Computed values

Q: What does DD-PBE0 on HSE06 geometries give for Al on C's site next to O on C's site in C (Fd-3m) (charge -2, spin 1/2, about C1 symmetry, nucleus: C with 3 C at 1.47 to 1.54 Å and 1 Al at 2.21 Å, 2.92 Å from the atom with the most spin)?
A: The isotropic ¹³C hyperfine coupling a is 31.9 MHz, the axial ¹³C hyperfine coupling b (A∥ = a + 2b) is 5.43 MHz and the net spin on the atom (in its Voronoi cell) is 0.044 electrons.

Q: What does r2SCAN on HSE06 geometries give for Ir on the Si site (Ir_Si) in 4H-silicon carbide (4H polytype, charge -2, spin 3/2, on the hexagonal site of Si, about C3v symmetry, nucleus: C with 3 Si at 1.82 to 1.83 Å and 1 Ir at 2.06 Å, 2.06 Å from the atom with the most spin, mean of 3 alike) (remark: in a test radical the isotropic part was over 25% off the all-electron value)?
A: The isotropic ¹³C hyperfine coupling a is 2.93 MHz and the axial ¹³C hyperfine coupling b (A∥ = a + 2b) is 3.35 MHz.